Simulation summary

Crystal, Symmetry, Case, Theory, Remark, Result
clean 2×1-reconstructed Si(001) surface, -, "band of the antisymmetric stretch of H bonded to two Si (one mode per cell) at the reacting site after the step Si2H6(g) → Si2H5* + H* (at the two atoms of one dimer (bare Si and bare Si)), 2.4 nm² supercell", rev-vdW-DF2, the product may have lower forms, ν̃_harm 1731 cm^-1
α-cristobalite SiO₂(101) with a single-silanol density of 4.9 nm⁻², -, "band of the Si-I stretch of I bonded to Si (mixed with the skeletal bend at SiH2 bonded to I and O; one mode per cell) at the reacting site before the step O-SiH2I* + H2O → O-SiH2(OH)* + HI (earlier: SiH2I2 binds at O-H and loses I as HI), 1.6 nm² supercell", r2SCAN+rVV10, "such values missed their lab check in r2SCAN+rVV10; less sure, as it couples to atoms that were held", ν̃_harm 356 cm^-1; harmonic wavenumber with deuterium substituted for hydrogen 346 cm^-1
HfO₂ (hafnium oxide), "Pca2₁, no. 29", "C_{O}–Ta_{Hf} pair, charge -1, at a 4-fold site of O, C1 symmetry, local vibrational mode: the only one, mainly a stretch of Ta-C", HSE06 at r2SCAN's lattice, "its lab check passed, but had no case like this", ν_harm 956 cm^-1
β-Si3N4(0001) with 6.0 NH2 and 6.0 NH per nm², -, "band of the N-H stretch of hydrogen-bonded NH bonded to two Si (2 modes per cell) at the reacting site after the step N-H* + SiMe2(NMe2)2 → N-SiMe(NMe2)2* + CH4, 1.5 nm² cell", r2SCAN+rVV10, such values missed their lab check in r2SCAN+rVV10; the product may have lower forms, intensity-weighted band center in the harmonic approximation 3331 cm^-1; harmonic wavenumber with deuterium substituted for hydrogen 2433 cm^-1
"hydroxylated α-Al2O3(0001), with 5.1 terminal OH and 5.1 bridging OH per nm²", -, "band of the bend of OH bonded to three Al (the higher in wavenumber of 2 such; 7 modes per cell), 1.4 nm² cell", r2SCAN+rVV10, such values missed their lab check in r2SCAN+rVV10, intensity-weighted band center in the harmonic approximation 1081 cm^-1; harmonic wavenumber with deuterium substituted for hydrogen 779 cm^-1
4H-silicon carbide, -, "Ti_{Si}–Cᵢ pair, 4H polytype, charge -2, Cs symmetry, local vibrational mode: the 2nd highest of 2, mainly a stretch of Si-C", r²SCAN, -, ν_harm 1050 cm^-1; harmonic LVM frequency (defect carbon as ¹³C instead of ¹²C) 1034 cm^-1; harmonic frequency with one ¹²C atom 1.46 Å from the defect's C replaced by ¹³C 1034 cm^-1